Calculated properties

With PBEsol, we obtain for a magnesium-on-gallium substitution in GaAs (gallium arsenide) (net charge -1 e) a nearest-neighbor Mg–As distance (4 As atoms) of 2.53 Å and a longitudinal force constant Φ_L(Mg–As) for the 4 As atoms nearest to Mg of 5.2 eV/Å².